YAlSc4N6 (space group Cm) / LDA / energy of mixing from YSc2N3 and AlSc2N3 in the C2/m structure 10.48 meV/atom